Calculated properties

CaY3, (0001) film, about 11 Å thick ({0001} on the underlying hexagonal axes), with Sr for the outermost Ca by r2SCAN meta-GGA → work function φ 3.18 eV
Cr-Pd-Au compound CrPd4Au4 (space group I4/mmm), (110) facet, slab thickness = 11.9 Å by AM05 (remark: not the ground state) → work function φ 4.90 eV
Hf-Pt-Pd compound HfPtPd2, (100)-cut slab, thickness ≈ 10 Å, indexed as {110} in the underlying tetragonal cell, Ag substituted for the outermost Pd by vdW-DF3-opt1 → work function φ 4.68 eV
CuZnOS(11-20) (space group P3m1), slab thickness = 10.0 Å by DFT-LDA → work function φ 5.92 eV